* α-cristobalite SiO2(101) with 4.9 single silanols per nm², band of the Si-O stretch of OH bonded to Si (one mode per cell) at the reacting site after the step O-H* + Hf(NEt2)4 → O-Hf(NEt2)3* + HNEt2, 1.6 nm² cell: rev-vdW-DF2 (remark: such values missed their lab check in r2SCAN+rVV10; the product may have lower forms) harm. freq. 945 cm⁻¹
* baddeleyite-type HfO2, pair made of titanium on the hafnium site and lutetium on the hafnium site (Ti(Hf)–Lu(Hf)), charge +2, spin 3/2, about C1 symmetry, nucleus: O with 2 Hf at 2.17 to 2.19 Å, 1 Ti at 2.21 Å and 2 O at 2.47 to 2.48 Å, 2.47 Å from the atom with the most spin: HSE06 ¹⁷O A-tensor eigenvalue of smallest magnitude 24.0 MHz, ¹⁷O HFC principal value Aii (second largest in magnitude) 25.0 MHz, ¹⁷O HFC principal value Aii (greatest in magnitude) -95.0 MHz, A_iso^core(¹⁷O) 34.2 MHz
* Si(110):H (1 H per top Si), etch step (*Si)(*SiH)Si(OH)2 + H2O(g) + NH3(g) → (*SiH)Si(OH)3 + *SiH + NH3(g) (H2O breaking the Si-Si back bond, with NH3 as the proton's relay; once the site has reacted with 1 H2O), 1.25 nm² cell: rev-vdW-DF2//r2SCAN+rVV10 (remark: not checked against measurements) E_coads (both molecules before reaction, negative when bound) -1.00 eV, ΔE_rxn with reactants and products at infinite separation -1.44 eV, energy of reaction for the most favourable site examined, with reactants and products at infinite separation -1.50 eV, ΔE (separated reactants → adsorbed products) -1.56 eV, desorption energy of the gas-phase product 0.12 eV
* β-ZrF4(100) decorated with a single ZrF4 unit, reaction Zr* + 4 F* + H2(g) → ZrHF3(g) + HF(g) at the added Zr atom (originally bonded to 6 F), 1.54 nm² cell: HSE06-D3(BJ)//r2SCAN+rVV10 (remark: r2SCAN+rVV10 missed its lab check on which materials etch) overall ΔE per removed atom 3.70 eV
* bare (111)-oriented gold surface, ordered monolayer of C6H6O (R-OH → RO* + ½ H2, R = phenyl): optB88-vdW on rev-vdW-DF2 geometries (remark: not checked against measurements; without the herringbone reconstruction; a small difference, which magnifies errors) differential reaction energy per molecule from 3.43 to 3.92 molecules/nm² (negative = favorable) 0.0 eV, differential reaction energy per molecule from 3.92 to 4.58 molecules/nm² (negative = favorable) 0.4 eV
* shorted FeCAP made of (001)-oriented Pca21 HfO2 and Mo(110) electrodes, 8 cation planes thick, bcc Mo strained to fit the film, abrupt single-domain model, polarization counted from cubic fluorite, with 1/2 O removed for each outermost cation at its top interface, polarized away from the top interface: PBEsol with a finer k-mesh on r2SCAN+rVV10 geometries (remark: the same calculation in HSE06 missed its lab check) conduction-band offset from the electrode Fermi level (P away from the interface) 1.44 eV, electron Schottky barrier height with polarization pointing toward the interface 2.18 eV, hole Schottky barrier height with polarization pointing away from the interface 2.97 eV, depth of the valence-band maximum below the electrode Fermi level (P toward the interface) 2.24 eV
* alpha-Al2O3, technetium on the aluminum site (Tc(Al)), in its lowest form at each charge: r²SCAN (remark: not checked against measurements) (0/-) defect level above the top of the valence band 4.78 eV, rate of change with pressure of ET − EV for the (0/-1) level 11 meV/GPa, pressure coefficient of EC − ε(0/-1) 39 meV/GPa
* SZn (No. 186), (0001) cleavage, wurtzite structure, cut between atomic planes 2.34 Å apart, with Zn outermost on one side and S on the other: r²SCAN unrelaxed E_sep (opening δ = 1.05 Å) 1.486 J m-2, unrelaxed E_sep (opening δ = 1.4 Å) 1.960 J m-2, unrelaxed E_sep (opening δ = 1.9 Å) 2.445 J m-2, unrelaxed E_sep (opening δ = 2.6 Å) 2.801 J m-2, unrelaxed E_sep (opening δ = 3.6 Å) 3.011 J m-2
* diamond-cubic Ge (Fd-3m), Bi on Ge's site next to S on Ge's site, at the measured lattice, charge +1, C3v symmetry, atom: the defect's S, with 3 Ge as neighbours: HSE06 largest wavenumber from the one-atom partial Hessian (rest of the 64-site supercell frozen, one k-point) 273 cm⁻¹
* monoclinic O2Zr (No. 14), iridium on the zirconium site (Ir(Zr)), charge +1, spin 1, about C1 symmetry, nucleus: Zr with 7 O at 2.02 to 2.37 Å, 3.43 Å from the atom with the most spin: HSE06 (remark: not checked against measurements; the ground state is unsure) e²qQ/h (⁹¹Zr) -32.5 MHz, asymmetry parameter η 0.75
* Ir(acac)3* -> Ir(CH3C(O)CC(CH3)O)(acac)2* + H* on Ir(111), CO precoverage 3.7 per nm², 1.61 nm² cell, acac: acetylacetonate: harmonic transition-state theory on r2SCAN+rVV10//rev-vdW-DF2 (remark: the same calculation in rev-vdW-DF2 missed its lab check on clean surfaces' barriers; any barrier to entering the layer is left out; may be too fast, as any rise to the separated fragments isn't counted) log10 of the reactive uptake coefficient at 300 °C, excluding site blocking by the layer 0.0
* clean GaP (001) 2×4 mixed-dimer structure, reaction Sb(CH3)3(g) → Sb(CH3)2* + CH3* (dissociative adsorption; Sb(CH3)2 goes to the P atom and CH3 to the Ga atom) at the two atoms of one dimer (bare Ga and bare P), 2.36 nm² cell: r2SCAN+rVV10 transition-state shift in the cell's outward dipole with respect to the surface before the reaction step 0.28 e Å, dipole change Δp along the outward normal, adsorbed products vs. surface before the step 0.45 e Å
* SiH3(NMe2) adsorbed on bare Cu(110), coverage 0.93 per nm², intact: r2SCAN+rVV10 (remark: at best metastable, as a reacted form is lower in r2SCAN+rVV10) q_ads (Bader, net) -0.30 e, change in surface work function due to the adsorbate -0.61 eV
* glassy InGaZnO4, O atom (neighbours Ga at 1.85 Å (which has 4 O), Ga at 1.85 Å (3 O), In at 2.14 Å (6 O); 2.84 Å from the defect) at an O vacancy holding one H (charge 0; as H on metal; the missing O was bonded to 1 In, 1 Ga and 2 Zn; nearest metals Ga at 2.0 Å, Zn at 2.2 Å, In at 2.3 Å, Zn at 2.4 Å and In at 3.5 Å): HSE06 on r2SCAN geometries (remark: not checked against measurements; a learned potential made the glass; it may ionize in a larger cell; this form is never the stable one in HSE06) ¹⁷O a_iso -59.3 MHz, ¹⁷O hyperfine coupling Axx (smallest-magnitude principal value) -50.9 MHz, intermediate-magnitude principal component of the oxygen-17 hyperfine interaction -51.1 MHz, largest-magnitude principal component of the oxygen-17 hyperfine interaction -75.9 MHz
* amorphous In-Zn oxide (In:Zn = 2:1), O atom (neighbours In at 2.10 Å (which has 4 O), In at 2.11 Å (5 O), In at 2.17 Å (5 O); 1.89 Å from the defect) at an O vacancy (charge +2; the missing O was bonded to 2 In and 1 Zn; nearest metals In at 2.4 Å, Zn at 2.6 Å, In at 2.8 Å, In at 3.0 Å and In at 3.1 Å), 1 eV broadening, energy scale calibrated to ZnO's measured peak: LAK with a full core hole on r2SCAN geometries (remark: not checked against measurements; a learned potential made the glass) O K-edge XANES peak height (absolute cross section, peak 1 of 3) 1.23 Mb, σ_abs at O K-edge peak 2 of 3 0.60 Mb, O K-edge absorption cross section at the 3rd of 3 peaks 0.51 Mb
* CH3CH(CH3)OH* → CH3C(CH3)OH* + H* on ethylbenzene-precovered Mo(110) (1.7 molecules/nm²), 1.75 nm² cell, PhEt: ethylbenzene: r2SCAN+rVV10//rev-vdW-DF2 (remark: the same calculation in rev-vdW-DF2 missed its lab check on clean surfaces' barriers; the search may have missed a lower arrangement of the layer) forward activation barrier from the adsorbed reactant 1.05 eV
* HfN (No. 225), zirconium diffusion via vacancies, on Hf's site, paired with a vacancy of Hf: RPBE on r2SCAN geometries (remark: not checked against measurements) Eb(solute–vacancy), with Eb > 0 for attraction -0.01 eV
* W_2 on clean rutile TiO2(110): r2SCAN+rVV10 (remark: depends on the slab's thickness; this method missed its lab check; reactions weren't searched for, so a lower one may exist) energy of the configuration with broken surface bonds relative to the lowest-energy intact one -0.63 eV
* Si-terminated NbSi2(10-12) with subsurface interstitial Cl, 1.0 Cl atoms/nm², most stable site 2.15 to 4.3 Å deep: rev-vdW-DF2 (remark: metastable, as a structure with a displaced host atom lies over 1 eV lower) Cl height above the topmost atoms of the clean surface -4.27 Å, Cl–Si NN distance 2.24 Å, Cl–Nb NN distance 2.30 Å, AIM atomic charge q_Cl -1.04 e
* amorphous In-Ga-O with In:Ga = 1:5, O atom (bonded to 3 Ga; 2.96 Å from the defect) at an O vacancy holding one H (charge -1; as H on metal; the missing O was bonded to 1 In and 2 Ga; nearest metals Ga at 1.6 Å, In at 1.7 Å, Ga at 2.2 Å, Ga at 3.3 Å and In at 3.4 Å): LAK on r2SCAN geometries (remark: such values missed their lab check; a learned potential made the glass; metals trap two of the electrons, and in HSE06 such forms are almost never as stable as charge +1; includes a lasting rearrangement of the glass) ¹⁷O quadrupole coupling constant (C_Q) 5.06 MHz
* thermal ALD process for MoSi2 with a MoO2Br2 dose, then a SiH4 dose, on Mo/Si-terminated tetragonal MoSi2(110), doses: 10 Pa for 2 s then 100 Pa for 10 s, with 5 s purges: a mean-field microkinetic model on RPBE//rev-vdW-DF2 (worse than guessing on published processes) (remark: this model missed its lab check; some by-products' volatility is assumed; no growth of MoSi2, with solid SiO2 favoured; that may be false, as this functional puts deposition too far uphill) net number of Mo atoms deposited per unit area per cycle at 400 °C 0.010 atoms/nm², net number of Si atoms deposited per unit area per cycle at 400 °C 0.021 atoms/nm²
* borophosphosilicate glass (Si28B6P4O75, B:P:Si = 3:2:14), reaction Si-O + CH3OH → Si-OCH3 + H-O of one molecule with one Si-O bond, at one 1.62 Å bond picked as typical, with the attacked Si bonded to 4 O, and the leaving O to 2 Si at an angle of 143° to the bond: rev-vdW-DF2 on r2SCAN+rVV10 geometries (remark: not checked against measurements; the glass is a bond-switching model) relative energy ΔE of the reactant complex (free gas + empty glass = 0) 0.22 eV
* cubic diamond (C), pair made of magnesium at a substitutional site and germanium at a substitutional site (Mg(C)–Ge(C)), charge +1, spin 1/2, about Cs symmetry, nucleus: C with 3 C at 1.47 to 1.64 Å, 1 Mg at 1.83 Å and 1 Ge at 2.35 Å, 3.01 Å from the atom with the most spin, mean of 2 alike: r2SCAN on HSE06 geometries (remark: in a test radical the isotropic part was over 25% off the all-electron value) isotropic ¹³C hyperfine coupling constant 7.95 MHz, axial component b of the carbon-13 hyperfine tensor (A∥ = a + 2b) 5.88 MHz
* orthorhombic Sb2Se3 (No. 62), fluorine in an interstitial position (F(i)), in the growth that favours it most, with chemical potentials relative to the elements of -3.12 eV for F: r2SCAN+rVV10 with HSE06 band edges (remark: a lower state may be missing; not checked against measurements) formation energy (charge +1, Fermi level at VBM) 0.55 eV, formation energy (charge -1, Fermi level at VBM) 1.14 eV, energy of defect formation with the Fermi level at the gap centre 0.43 eV
* Al(iPr-amd)(C2H5)2* → Al(C2H5)2* + iPr-amd* on the Al-terminated NiAl(100) surface, iPr-amd: N,N'-diisopropylacetamidinate: harmonic transition-state theory on r2SCAN+rVV10//rev-vdW-DF2 (remark: the same calculation in rev-vdW-DF2 missed its lab check on barriers) log10 of the backward rate constant in site⁻¹ s⁻¹ at 300 °C and unit coverages 0.5, log10 of the reaction probability per gas-surface collision at 300 °C 0.0
* the reaction CoH(tmeda)Cl* → Co(tmeda)Cl* + H* on Co(0001), tmeda: tetramethylethylenediamine: r2SCAN+rVV10//rev-vdW-DF2 (remark: the same calculation in rev-vdW-DF2 missed its lab check; only an estimate, as no saddle converged) forward activation barrier from the adsorbed reactant 0.51 eV
* gas-phase oxygen transfer WCp2 + N2O → WOCp2 + N2: ωB97X-D3(BJ) ΔSr(T = 298 K, P = 1 bar) -7.0 J/(mol K), zero-point energy difference (products minus reactants) 0.4 kJ/mol
* amorphous Ga-Zn-O with Ga:Zn = 1:5, Zn atom (bonded to 4 O; 3.26 Å from the defect) at an O vacancy holding one H (charge -1; as H on metal; the missing O was bonded to 1 Ga and 3 Zn; nearest metals Ga at 1.7 Å, Zn at 1.8 Å, Zn at 2.3 Å, Zn at 2.6 Å and Zn at 3.1 Å): r²SCAN (remark: such values missed their lab check; a learned potential made the glass; it may ionize in a larger cell; metals trap two of the electrons, and in HSE06 such forms are almost never as stable as charge +1) electric quadrupole interaction constant C_Q(⁶⁷Zn) 20.2 MHz, electric field gradient asymmetry parameter 0.58
* amorphous In-Zn oxide (In:Zn = 1:5), O atom (bonded to 1 In and 3 Zn at 2.02 to 2.23 Å), defect-free, quenched sample 3: HSE06 on r2SCAN geometries (remark: such values missed their lab check; a learned potential made the glass) ¹⁷O quadrupole coupling constant (C_Q) 2.71 MHz
* single Mn adatom at a type-A step edge (square microfacet) of Pd(111): r2SCAN+rVV10 (remark: this method missed its lab check on metal adatoms; the slab's magnetism may be an artefact) E_ads(step foot) relative to the gas-phase atom (negative = exothermic) -4.627 eV
* free-standing fluorite (Fm-3m) CeO2(111) slab with 5 cation layers, at -2% biaxial strain, bare: r2SCAN+rVV10 (remark: not checked against measurements) layer-averaged cation Bader charge (cation layer 1 from the surface, mean of top and bottom) 2.37 e, layer-averaged cation Bader charge (cation layer 2 from the surface, mean of top and bottom) 2.38 e, layer-averaged cation Bader charge (cation layer 3 from the surface, mean of top and bottom) 2.38 e
* reaction HCOOH* → CHOH* + O* on Ru(10-15) precovered with 0.6 p-cymene per nm², 1.69 nm² cell, cymene: p-cymene: rev-vdW-DF2 (remark: this method missed its lab check on clean surfaces' barriers; the barrier may be far too high, as the path may not begin at the reactant's lowest pose; the search may have missed a lower arrangement of the layer; any barrier to entering the layer is left out) energy of the activated complex relative to the reactant in the gas phase -0.48 eV